Simulation summary

compound; space group; measured; functional; remark; calculated band gap [eV]
Al₃Ag; Pmmn; -; r2SCAN meta-GGA; -; 0.0
In₄HgAs₄Se; R3m; -; HSE06 hybrid DFT; -; 0.3
TcHF₆; P1̄; -; HSE06 hybrid DFT; -; 2.5
IrRh₄V; Cmmm; -; HSE06 hybrid DFT; -; 0.0
K₈As₂Se; Immm; -; HSE06 hybrid DFT; -; 1.1
Cs₂S₃; Cmc2₁; -; GW (G0W0@r²SCAN); -; 3.4
AgCaAs; P2₁/m; -; HSE06 hybrid DFT; -; 0.1
ZrY₂Se₅; Cmcm; -; HSE06 hybrid DFT; -; 1.8
Sn₃IrY₃; C2/m; -; HSE06 hybrid DFT; -; 0.0
Gd2TeO6; P212121; -; HSE06 hybrid DFT; -; 5.1
GeS2; P42/nmc; GeS2 (amorphous): optical gap = 3.07 eV (298 K, Tauc gap); GW (G0W0@r²SCAN); -; 2.7
V₃NpCs₂F₁₂; C2/m; -; r²SCAN+U; -; 0.0
C21H15BiO6; R3; -; HSE06 hybrid DFT; -; 4.4
PbK₆F₈; R3̄; -; r2SCAN meta-GGA; -; 5.5
K2VS2F; P-3m1; -; HSE06 hybrid DFT; -; 1.7
ScCuLiF₆; P4₂nm; -; r²SCAN+U; -; 2.9
AgTlTeCl₆; P312; -; HSE06 hybrid DFT; -; 3.0
CoAlSi; F-43m; -; r2SCAN meta-GGA; -; 0.0
Cs₂V₂O₉P₂; P1̄; -; HSE06 hybrid DFT; -; 3.8
MoSc₂MgO₆; P1; -; HSE06 hybrid DFT; -; 2.0
GaPt₂Ni₅Si₂; P4/mbm; -; r2SCAN meta-GGA; -; 0.0
CeSrS₂F; P4/nmm; -; HSE06 hybrid DFT; -; 1.1
ErVF6; Fm-3m; -; HSE06 hybrid DFT; 4f levels left out; 3.5
CrLi₆Cl₈; I4/mmm; -; HSE06 hybrid DFT; -; 2.9